Computed values

We ran r²SCAN on the Mo3O12Y2(001) surface [Pba2] (top layer O, then Mo and O and, on the other side, top layer O, then Mo and 2 O) and found that its avg. surface energy γ_s is 0.59 J m-2, its height of occupied surface states above the valence-band maximum (VBM) is 0.35 eV and its mean tensile surface stress τ (in-plane average) is 1.3 N/m.
When the Fe5Si(0001) surface [P-3m1] (top layer a half-occupied layer of Fe, then Si and, on the other side, top layer a half-occupied layer of Fe, then Fe and Fe) is calculated with r²SCAN, the avg. surface energy γ_s is 2.46 J m-2 and the mean tensile surface stress τ (in-plane average) is 2.1 N/m.
When the Mo2S4V(100) surface [C2/m] (top layer S, then V and, on the other side, top layer S, then Mo) is calculated with r²SCAN, the avg. surface energy γ_s is 1.26 J m-2 and the mean tensile surface stress τ (in-plane average) is 0.5 N/m.
When the (101) surface of FeCo2Ge2 [Pmma] (ending in Ge over Co and, on the other side, ending in Ge over FeCo) is calculated with r²SCAN, the avg. surface energy γ_s is 1.73 J m-2 and the mean tensile surface stress τ (in-plane average) is 1.7 N/m.